strained cells' levels (r2SCAN, without spin-orbit coupling) gives In2S3 (R-3c) an electron deformation potential of 7.8 eV.

HSE06 gives BeCdGe₂P₄ (I4̄, no. 82) a computed band gap E_g of 1.74 eV.

strained cells' stresses (r2SCAN) gives wurtz-stannite Li₂CdSnS₄ a longitudinal elastic constant supplied to AMSET of 62 GPa.

r2SCAN predicts that ZrTi₂C (Cmmm, no. 65) has a transport spin polarisation P_t (negative for minority spin) of 0.00 %, a minimum directional plasma frequency of 3.08 eV, a plasma frequency maximized over polarization directions of 4.40 eV, a ρλ product of 12.0 10⁻¹⁶ Ω m², a best-axis ρλ product of 9.6 10⁻¹⁶ Ω m² and a ρλ along the worst axis of 16.3 10⁻¹⁶ Ω m².

HSE06 gives AgSnON (Pmc2₁, no. 26) an enthalpy of formation of -0.21 eV/atom.

optB86b-vdW gives YAgSb₂ (P4/nmm, no. 129) a net magnetization of 0.00 μB per atom.

G0W0@r2SCAN predicts that ScZr₄N (C2/c, no. 15) has an inelastic lifetime τ of 2 eV electrons in the G0W0 approximation of 3.7 fs, an inelastic mean free path (IMFP) of 2 eV electrons from G₀W₀ of 0.7 nm, an inelastic mean free path (IMFP) of 5 eV electrons from G₀W₀ of 0.2 nm, a τ_h at 2 eV (G₀W₀) of 2.0 fs and a hot-hole inelastic mean free path λ_h at 2 eV from one-shot GW of 0.4 nm.

r2SCAN predicts that ErFe₆Ge₆ (P6/mmm, no. 191) (remark: 4f levels left out) has a computed band gap E_g of 0.00 eV.

r2SCAN predicts that the (130) surface of AgSn4 (Ccce) has an E_surf of 0.44 J m-2.

r2SCAN gives the (0001) KDyTe₂ surface (R3̄m, no. 166) an E_surf of 0.42 J m-2.

HSE06 predicts that K2MgSnTe4 (I-42m) has a computed E_g^dir of 1.89 eV, a calculated density of 4.33 g/cm3 and a signed distance to the hull of all other phases (positive above) of -18 meV/atom.

r2SCAN gives Pd₃Se₄ (C2/m, no. 12) a bulk modulus of 61 GPa.

G0W0@r2SCAN gives LiSrCu (Pnma, no. 62) (start: r²SCAN) an inelastic lifetime τ of 2 eV electrons in the G0W0 approximation of 3.3 fs, an inelastic mean free path (IMFP) of 2 eV electrons from G₀W₀ of 1.1 nm, a τ_h at 2 eV (G₀W₀) of 11.9 fs, a hot-hole inelastic mean free path λ_h at 2 eV from one-shot GW of 0.8 nm and an inelastic mean free path (IMFP) of 5 eV electrons from G₀W₀ of 0.3 nm.

r2SCAN predicts that Ti₄ZnBi₂ (I4/mcm, no. 140) has a net magnetization of 0.70 μB per atom.

r2SCAN, with independent particles predicts that Fe₂Pd₅ (C2/c, no. 15) has a k_film(193 nm) of 1.72, a thin-film refractive index (n) at λ = 193 nm of 0.97 and an absorber thickness for OD = 3 at λ = 193 nm of 66 nm.

r2SCAN predicts that the (011) Ni₄GeSi₃ surface (P2₁/m, no. 11) (no spin) has a workfunction of 4.74 eV.

HSE06 predicts that CuZnGaSe₃ (Cm, no. 8) has a computed band gap E_g of 1.16 eV.

r2SCAN+U gives ZnNi₂O₄ (I4₁/a, no. 88) a volume of 9.8 Å^3/atom.

strained cells' levels (r2SCAN, without spin-orbit coupling) predicts that Na2AuSb (Cmcm) (temperature: 600, bands: hse06, carriers: holes, doping: 19) has a hole deformation potential Ξ_h of 2.6 eV.

r2SCAN+rVV10 predicts that AgMn₃Cl₈ (C2/m, no. 12) has an enthalpy of formation of -1.39 eV/atom.

strained cells' levels (r2SCAN, without spin-orbit coupling) gives K₂CuTaSe₄ (Fddd, no. 70) an electron deformation potential of 0.6 eV.

r2SCAN+rVV10 gives the (101) surface of Zn2GeSiP4 (I-4) an E_surf of 1.15 J m-2.

r2SCAN+rVV10 gives zirconium trisulfide (ZrS₃) (P2₁/m, no. 11) a volume of 20.9 Å^3/atom.

Eliashberg theory (on r2SCAN's linear response, with PBEsol's spin-orbit correction) gives KAuSn (C2/m) a linear specific heat coefficient γ_el (r2SCAN, incl. any SOC correction) of 3.83 mJ/(mol K²), a superconducting transition temperature from anisotropic Eliashberg theory in r2SCAN, including any correction for spin-orbit coupling of 0.6 K, a λ_ep of 0.50, an isotropic Migdal–Eliashberg critical temperature of 0.5 K, a clean-limit London penetration depth (r2SCAN, with any spin-orbit correction) of 72 nm and a ξ_clean (r²SCAN, incl. spin-orbit coupling correction, if any) of 1064 nm.

r2SCAN gives Mg₅CdO₆ (C2/m, no. 12) a max. principal κ_L (300 K, BTE, r2SCAN) of 10.03 W/(m K).

Boltzmann equation in r2SCAN+U predicts that Zn₃CoFe₈O₁₆ (P4̄m2, no. 115) has a relative contribution of phonon coherences to the lattice thermal conductivity at 300 K (BTE, r2SCAN+U) of 3.00 % and a mean relative phonon linewidth at 300 K (BTE, r2SCAN+U) of 1.90 %.

r2SCAN gives TiRuSbO₆ (P312, no. 149) a net magnetization of 0.00 μB per atom.

r2SCAN gives cadmium orthosilicate (Cd₂SiO₄) (Pnma, no. 62) a G-modulus of 20 GPa and a Young's modulus of 54 GPa.

r2SCAN+U gives CaPrCrO₄ (Cmc2₁, no. 36) a maximum longitudinal piezoelectric coefficient d_33 of 1.7 pC/N, an e_33,max of 0.36 C m⁻², a max. clamped-film piezoelectric constant e31,f of 0.21 C m⁻², a hydrostatic piezoelectric charge coefficient of 1.5 pC/N, a lowest principal piezoelectric d coefficient (E ∥ polar axis) of -0.4 pC/N and a max. piezoelectric shear coefficient d_shear of 1.5 pC/N.

phonons alone in r2SCAN, at 300 K predicts that Zr₂ZnC (Cmcm, no. 63) has a r2SCAN electron mean free path at 300 K, including any spin-orbit correction of 6.5 nm and a resistivity due to phonon scattering at 300 K, calculated with the r2SCAN functional and any correction for spin-orbit interaction of 33.12 uOhm cm.

r2SCAN gives FeCo₃Ni₃ (R3, no. 146) a calculated density of 9.01 g/cm3, a signed distance to the hull of all other phases (positive above) of 50 meV/atom, an E_coh of 4.72 eV/atom and a total density of states (TDOS) at E_F of 0.81 per eV per atom.

r2SCAN predicts that YIn (Cmcm, no. 63) has a bulk modulus of 61 GPa.